## an O vacancy in amorphous In-Ga oxide (In:Ga = 1:2)
DD-PBE0 results
remark: a learned potential made the glass; not checked against measurements; some of its traps are shallow in r2SCAN, and may ionise in a larger cell
standard deviation of the (+2/0) charge transition level over sites: 0.49 eV
standard deviation of the (+2/0) charge transition level over sites, after any downhill hop in each charge state: 0.40 eV
site-to-site spread (SD) of the +2/0 CTL, both charge states held at one site: 0.41 eV